Simulation summary

Calculations on RuO4 adsorbed on a full inhibitor layer of butanoic acid (bound by nPrCOOH + OH* → C4H7O2* + H2O; 3.4 per nm²) on amorphous SiO₂ with 4.1 OH per 100 Å² of surface (1.45 nm² cell) with transition-state theory on r2SCAN+rVV10 (remark: not checked against measurements; one patch of a glass that a learned potential made; the slab has a lower form; with estimated vibrations) yield a Arrhenius activation energy of molecular desorption (250 °C) of 0.45 eV, a log10 of the prefactor of molecular desorption in s⁻¹ (250 °C) of 15.4, a log10 of the rate constant of molecular desorption in s⁻¹ (150 °C) of 10.0, a log10 of the rate constant of molecular desorption in s⁻¹ (250 °C) of 11.0 and a log10 of the rate constant of molecular desorption in s⁻¹ (350 °C) of 11.7. With transition-state theory on r2SCAN+rVV10, we obtain for MoCl5 adsorbed on a full inhibitor layer of acetic acid (bound by AcOH + OH* → C2H3O2* + H2O; 6.7 per nm²), less one molecule per cell, on amorphous HfO₂ with 6.7 OH per 100 Å² of surface (1.19 nm² cell) (remark: not checked against measurements; one patch of a glass that a learned potential made; with estimated vibrations) a Arrhenius activation energy of molecular desorption (400 °C) of 1.42 eV, a log10 of the prefactor of molecular desorption in s⁻¹ (400 °C) of 19.1, a log10 of the rate constant of molecular desorption in s⁻¹ (250 °C) of 5.3, a log10 of the rate constant of molecular desorption in s⁻¹ (400 °C) of 8.4 and a log10 of the rate constant of molecular desorption in s⁻¹ (550 °C) of 10.3.